Formula & Space group & System & Method & Ionization energy [eV] \\
\hline
PbSnSTe(010) slab & Cm, monoclinic & 10.7 Å thick film & r2SCAN+rVV10 & 4.54 \\
CdInAsS & R3m & (11-20) surface, 8.5 Å film & EV93 & 5.13 \\
Ba$_2$SbSnP(100) slab & P2$_1$/m, monoclinic & 14.7 Å thick film & LDA & 2.90 \\
Al$_5$P$_2$Sb$_3$(100) slab & I$\bar{4}$m2, tetragonal & 8.3 Å thick film & mBEEF & 5.30 \\
YAlN$_2$(010) slab & Pna2$_1$, orthorhombic & 14.0 Å thick film & r²SCAN & 4.02 \\
BaIn$_2$Te$_4$(100) slab & P4/nbm, tetragonal & 12.7 Å thick film & HSE12 & 6.10 \\
SrMg5P4 & P-3m1 & (11-20) surface, 8.4 Å film & HLE16 & 5.11 \\
Bi$_4$Sb$_2$SeTe$_8$ & - & sheet & MVS & 5.53 \\